Simulation summary

With rev-vdW-DF2, we obtain for an antiparallel bilayer of boron phosphide on MoS2 in AbA Ac stacking (sites lettered from the bottom, anions in capitals, strained to a common lattice) (remark: not checked against measurements; sensitive to the choice of valence shells) an energy relative to AbA Ba stacking of 25.35 meV per unit cell and an interlayer spacing between the facing atomic planes of 3.643 Å.